Calculated properties

## Sr3AgIn3 [C2/m, No. 12]
r²SCAN results
average volume per atom: 32.2 Å³/atom

## Ta6CoAs2 [P-62m, No. 189]
r²SCAN results
average volume per atom: 16.3 Å³/atom

## BaCu3Zn [P21/m]
r²SCAN results
average volume per atom: 21.5 Å³/atom

## LaCu2PuO2S2 [P4mm, No. 99]
r²SCAN results
average volume per atom: 16.4 Å³/atom